Calculated properties

K3Cu8Se8 [P4/mmm] by r²SCAN+rVV10 => formation energy from the elements -0.53 eV atom⁻¹
Sc2Ti4Cu3 [I4/mmm] by PBE => magnetization M 0.00 Bohr magnetons per atom
SrCaCo2O5 [Pmc21] by r2SCAN => calculated band gap 0.15 eV
MnF4 [Cmce] by HSE06 => calculated direct gap E_g^dir 3.20 eV
K2AgMoF6 [Fm-3m] by r²SCAN+U => calculated density 3.84 g/cm3, energy relative to competing phases 88 meV per atom
La2Rh5B4 [Fmmm] by r2SCAN => dissimilarity of the filled rhodium d states to those of copper 1.11 eV
ThAl3 [P63/mmc] by r2SCAN => calculated density 6.13 g/cm3, cohesive energy 4.61 eV atom⁻¹, D(E_F) 0.551 per eV per atom; vs measured: density 6.14 g/cm³ (hexagonal, powder, experimental density; X-ray density is identical)
CoF4 [R-3] by r²SCAN+U => cell volume per atom 11.8 Å³ per atom